Simulation summary

ordered BiTe0.5S2.5 [Cmcm, orthorhombic]
functional: r²SCAN+rVV10
density: 4.81 g/cm^3

Nb4InC3 [P63/mmc]
functional: DFT-r2SCAN
indium electric field gradient (Vzz): -21.8 ×10²¹ V/m²
electric field gradient asymmetry η at the indium nucleus: 0.00
In quadrupolar coupling constant CQ (absolute value): 406 MHz
highest NQR transition frequency for In: 67.7 MHz

C14H12CoN4O5 [C2/m]
functional: r²SCAN+rVV10
in-plane electron mass: 9.7 m_e
electron density-of-states effective mass: 4.8 m_e
effective density of states for electrons at T = 300 K: 2.6e+20 per cm³
energy difference from the first conduction band to the next with the same spin: 0.12 eV
energy distance to the bottom of the conduction band of opposite spin: 0.01 eV
hole effective mass: 13 m_e

Mg2Pd5Sn [Pbam]
functional: DFT-r2SCAN
average volume per atom: 15.8 Å³ per atom